First-principles data

Q: What does RPBE give for the B-decorated (0001) Σ7 twist GB in HCP Ru (boundary loaded with 0.75 solute atoms per nm²) (remark: the same calculation in r2SCAN missed its lab check)?
A: The segregation energy from its most stable site in bulk Ru (negative if bound) (most stable site) is -1.22 eV.